Computed values

P6/mmm YSi2(10-10) on Pnnm CaCl2(010), fit 2
functional: r²SCAN+rVV10 with HSE06 band edges
remark: this method failed a lab check: a barrier's change between two metals on one substrate
electron barrier: 3.02 eV
hole barrier: 4.02 eV

monolayer PtSe2 on Bi(0001)
functional: r²SCAN+rVV10 with HSE06 band edges
remark: this method failed a lab check: a barrier's change between two contacts, against spectra
electron barrier: 0.401 eV
hole barrier: 1.34 eV

P-3m1 magnesium antimonide (10-11)/R-3c alumina (0001) heterostructure
functional: r²SCAN+rVV10 with HSE06 band edges
valence offset (film less substrate): 3.16 eV
conduction offset (film less substrate): -4.52 eV

Pm-3m SrTl (110)/Pca2<sub>1</sub> zirconia (110)
functional: r²SCAN+rVV10 with HSE06 band edges
remark: this method failed a lab check: a barrier's change between two metals on one substrate
electron barrier: 0.491 eV
hole barrier: 5.01 eV

monolayer TiS3 on Os(0001)
functional: r²SCAN+rVV10
remark: the sheet didn't stay whole
unrelaxed work of separation: 3.17 J/m²
spacing: 2.15 Å
work function of the contact: 5.42 eV
change of vacuum level on adding the sheet: -0.521 eV

rhodium (111) coating on zirconium silicate (100)
functional: r²SCAN+rVV10
remark: this method failed a lab check: a work of adhesion's change between two substrates
work of separation: 1.08 J/m²
work of adhesion (at most twice the metal's surface energy): 1.08 J/m²
contact angle: 127 degrees

Fm-3m CaO(100) on Cmc21 Cs2Se3(110)
functional: r²SCAN+rVV10
work of separation: 0.286 J/m²
shortest distance across: 2.67 Å
interface dipole: -0.104 eV

Cu(111) on BaO-ended BaZrO3(001) (cubic perovskite structure)
functional: r²SCAN+rVV10 with HSE06 band edges
electron barrier: 1.69 eV